## H at the Σ5 (310)[001] symmetric tilt grain boundary in bcc W, 1.26 solute atoms per nm²
RPBE results
remark: the same calculation in r2SCAN missed its lab check
segregation energy from its most stable site in bulk W (negative if bound) (most stable site): -1.00 eV